{"compound": "As7Ge30S35Te28 glass", "method": "r²SCAN+rVV10", "remark": "a learned potential made the glass; this method failed its lab check; its conductivities tend to be low", "κ_AF at 100 K [W m⁻¹ K⁻¹]": 0.132, "κ_AF at 150 K [W m⁻¹ K⁻¹]": 0.141, "κ_AF at 200 K [W m⁻¹ K⁻¹]": 0.146, "κ_AF at 250 K [W m⁻¹ K⁻¹]": 0.148, "κ_AF at 400 K [W m⁻¹ K⁻¹]": 0.152, "κ_AF at 500 K [W m⁻¹ K⁻¹]": 0.152}